monoclinic F<sub>4</sub>IrO<sub>2</sub>Rb<sub>2</sub>(110) slab [C2/m], 15.5 Å thick film by DFT (r2SCAN) -> mean nearest-neighbour (NN) spacing 2.116 Å, slab thickness d between the centres of the outermost atoms 13.70 Å, minimum distance between any two atoms 1.777 Å
rhombohedral In<sub>2</sub>Mg<sub>2</sub>SrZn<sub>2</sub>(11-20) slab [R-3m], 4.6 Å thick film by r²SCAN+D3(BJ)+SOC -> work function φ 3.71 eV
BaCuSn3 [I4mm] by DFT (PBEsol) -> unit-cell edge length a 4.901 Å, lattice constant c 10.85 Å, calculated density 7.103 g/cm³, mean nearest-neighbour (NN) spacing 2.826 Å, minimum distance between any two atoms 2.592 Å
tetragonal Cu<sub>2</sub>PdSc<sub>2</sub> [P4/mbm] by PET-OMat-S (machine-learned potential) -> volume per atom 16.8 A^3/atom
orthorhombic AlAs<sub>2</sub>In<sub>5</sub>Sb<sub>4</sub> [Pmm2], neutral indium-on-antimony antisite (site 4 of 4), supercell of 24 atoms by DFT (PBEsol) -> DOS within ~0.4 eV of E<sub>F</sub> 0.416 states/eV per atom
cubic Se<sub>2</sub>Ti(001) slab [Fd-3m], 12.6 Å thick film by HISS -> E<sub>vac</sub> − E<sub>VBM</sub> 5.99 eV
orthorhombic PtSrZn(010) slab [Pnma], 8.9 Å thick film by OFR2 (remark: doubtful: it includes the strain energy of another functional's geometry) -> γ<sub>surf</sub> 0.96 J m⁻²
rhombohedral AlCu<sub>6</sub> [R-3m] by hybrid DFT (HSE06) (remark: doubtful: it includes the strain energy of another functional's geometry) -> formation energy per atom -0.01 eV/atom
tetragonal Ag<sub>8</sub>Sc(110) slab [I4/mmm], 12.2 Å thick film by hybrid DFT (HSE06) -> calculated electronic band gap 0.00 eV
orthorhombic AgBr<sub>3</sub>ClRb<sub>2</sub> [Amm2], neutral silver vacancy defect, supercell of 28 atoms by DFT (r2SCAN) -> average outward displacement of the defect's nearest neighbors 0.477 Å, maximum atomic displacement in the host lattice 0.543 Å
tetragonal Ga<sub>2</sub>HfZr<sub>2</sub> [P4/mbm] by WC -> DOS within ~0.4 eV of E<sub>F</sub> 1.039 states/eV per atom
hexagonal AlC<sub>2</sub>Ti<sub>3</sub> [P6<sub>3</sub>/mmc], substitutional platinum impurity at the aluminum site, substitution level 1/8 by r²SCAN+rVV10 -> DOS within ~0.4 eV of E<sub>F</sub> 0.349 states/eV per atom
tetragonal ClIPb(100) slab [P4/nmm], 7.1 Å thick film by DFT (LDA) -> E<sub>vac</sub> − E<sub>VBM</sub> 6.50 eV
monoclinic NbRh [P2/m], substitutional titanium impurity at the niobium site (site 1 of 2), substitution level 1/12 by DFT (PBEsol) -> DOS within ~0.4 eV of E<sub>F</sub> 0.889 states/eV per atom
tetragonal O<sub>3</sub>SrTi [I4/mcm], substitutional nitrogen impurity at the oxygen site (6-fold site), 16.7% N-doped by DFT (r2SCAN) -> unit-cell edge length a 5.544 Å, lattice constant c 7.957 Å, average bond length at the dopant site (2 nearest neighbors) 2.006 Å, relative change in mean atomic volume 2.077 %
In6GaAlN8 [Pm], neutral N vacancy (site 1 of 8), 32-atom cell, from the pure elements by PET-OMat-S (machine-learned potential) -> defect formation enthalpy ΔH<sub>f</sub> 1.69 eV